formula; space group; case; method; bulk modulus B [GPa]
InAlAsSb; R3m, No. 160; on the lattice of InGaAsSb; LDA; 59
WMoCo₆ intermetallic; P6̄m2, No. 187; -; PET-OMat-S (machine-learned potential); 242
Sn₃GeSi₂N₈; C2, No. 5; -; PET-OMAD-S (machine-learned potential); 146
scandium indium nitride ScInN₂; P4/mmm, No. 123; -; GGA-PBE; 180
MnCo₂Ni intermetallic; Pmm2, No. 25; -; PET-OMat-S (machine-learned potential); 127
CdBeSSe; P3m1, No. 156; -; PET-MAD-S 1.6+D3(BJ) (machine-learned potential); 64
MgB₂F₈; P3̄m1, No. 164; -; SevenNet-0+D3(BJ) (machine-learned potential); 27
CoAl₅ intermetallic; R3̄c, No. 167; -; EAM (force field); 91
indium gallium aluminum arsenide InGaAlAs₃; Cm, No. 8; Cm order with 57% unlike pairs; PET-OMAD-S (machine-learned potential); 60
indium gallium aluminum antimonide InGaAlSb₃; Cm, No. 8; -; MACE-MPA-0 (machine-learned potential); 47
Fe₂IrPd₃Ni₂ intermetallic; Pmmm, No. 47; -; MACE-MPA-0 (machine-learned potential); 187
In₂PAs; Pm, No. 6; Pm order with 44% unlike pairs; PET-OMAD-S (machine-learned potential); 59